InGaS2 (P63mc), sheet, 1 layer; DFT-r2SCAN (remark: doubtful); E_vac − E_CBM: 4.03 eV
aluminium arsenide, slab model of the (110) surface, thickness t ≈ 14 Å; PBE0@PBE; E_vac − E_CBM: 4.03 eV
(001)-oriented cadmium monoantimonide surface (Pbca), film 4.3 angstroms in thickness; WC; E_vac − E_CBM: 3.26 eV
(010)-oriented FeTi2P2Cl2 surface (Cm), film 8.2 angstroms in thickness; DFT-PBE (remark: doubtful); E_vac − E_CBM: 4.35 eV
In5P2AsSb2 (R3m), (11-20) surface, 8.7 Å film; WC; E_vac − E_CBM: 3.84 eV
(10-10)-oriented h-BN-type magnesia surface, film 12.2 angstroms in thickness; rSCAN; E_vac − E_CBM: 1.99 eV; vs experiment: MgO (Fm-3m): electron affinity 1.2 eV
(101)-oriented CaCdF4 surface (P4/mmm), film 9.5 angstroms in thickness; PBE0@PBE; E_vac − E_CBM: 3.07 eV
PbSiGe2 (Pmn21), (100) surface, 8.4 Å film; DFT (LDA); E_vac − E_CBM: 4.67 eV